Compound; Symmetry; Functional; Result
V2WRu; P4/mmm; r2SCAN; "distance between the nearest vanadium and ruthenium atoms 2.62 angstrom; distance between the nearest vanadium and tungsten atoms 2.63 angstrom"
CaHf(PO4)2; C2/m; r2SCAN; "distance between the nearest phosphorus and oxygen atoms 1.50 angstrom; distance between the nearest hafnium and oxygen atoms 2.02 angstrom; distance between the nearest calcium and oxygen atoms 2.33 angstrom"
AuZnGa; F-43m; r2SCAN; "distance between the nearest gold and gallium atoms 2.61 angstrom; distance between the nearest gold and zinc atoms 2.61 angstrom"
YHfAu6; Pmm2; r2SCAN; "distance between nearest gold atoms 2.84 angstrom; distance between the nearest hafnium and gold atoms 2.88 angstrom; distance between the nearest yttrium and gold atoms 2.96 angstrom"
La4Zn3O9; Pnma; r2SCAN; "distance between the nearest zinc and oxygen atoms 1.92 angstrom; distance between the nearest lanthanum and oxygen atoms 2.32 angstrom"
BiHfGe2O8; I-4m2; r2SCAN; "distance between the nearest germanium and oxygen atoms 1.75 angstrom; distance between the nearest hafnium and oxygen atoms 2.14 angstrom; distance between the nearest bismuth and oxygen atoms 2.23 angstrom"
Dy2O3; P-3m1; r2SCAN; distance between the nearest dysprosium and oxygen atoms 2.20 angstrom
Ba3In4Bi2; C2/m; r2SCAN+rVV10; "distance between nearest indium atoms 2.83 angstrom; distance between the nearest indium and bismuth atoms 3.06 angstrom; distance between the nearest barium and indium atoms 3.45 angstrom; distance between the nearest barium and bismuth atoms 3.51 angstrom"
Mg2Co3Sn; P63/mmc; r2SCAN; "distance between nearest cobalt atoms 2.36 angstrom; distance between the nearest cobalt and tin atoms 2.60 angstrom; distance between the nearest magnesium and cobalt atoms 2.93 angstrom"
La2YSn; P4/mmm; r2SCAN; "distance between nearest lanthanum atoms 3.43 angstrom; distance between the nearest yttrium and tin atoms 3.43 angstrom"
Na5AgP2; P63/mmc; r2SCAN; "distance between the nearest silver and phosphorus atoms 2.38 angstrom; distance between the nearest sodium and phosphorus atoms 2.87 angstrom; distance between the nearest sodium and silver atoms 2.88 angstrom"
La2OsPtP2O2; P-4m2; r2SCAN; "distance between the nearest lanthanum and oxygen atoms 2.36 angstrom; distance between the nearest osmium and phosphorus atoms 2.39 angstrom; distance between the nearest platinum and phosphorus atoms 2.39 angstrom"